[one-shot HSE06 on r2SCAN+rVV10 orbitals and geometries] M-phase (P21/c) HfO2 (011) film with 8 layers of metal ions and vacuum on both sides, with 3 NH3 taken up on each face per 37 Å² cell (remark: not checked against measurements; sensitive to the arrangement of H; the k-mesh can miss a band edge): electron affinity χ referenced to the bulk CBM on the side with the higher vacuum level = -0.59 eV, electron affinity χ of the lower-E_vac face, referenced to the bulk conduction band minimum = -0.71 eV
[one-shot HSE06 on r2SCAN+rVV10 orbitals and geometries] M-phase (P21/c) ZrO2 (101) film with 3 layers of metal ions and vacuum on both sides, bare (remark: not checked against measurements; it may have no barrier to the lower form; only metastable; the k-mesh can miss a band edge): average bulk-based EA of the two surfaces = 3.00 eV
[HSE06 on r2SCAN+rVV10 geometries] unsupported 6-cation-layer Hf0.5Zr0.5O2 (110) slab cleaved from the tetragonal P42/nmc phase, indexed on a 3.6 × 3.6 × 5.2 Å cell, Hf and Zr in alternate planes, with 1 × (O replaced by 2 F) on each face per 26 Å² cell (remark: not checked against measurements; it may have no barrier to the lower form; only metastable; the k-mesh can miss a band edge): electron affinity χ referenced to the bulk CBM on the side with the higher vacuum level = 3.46 eV, electron affinity χ of the lower-E_vac face, referenced to the bulk conduction band minimum = 3.39 eV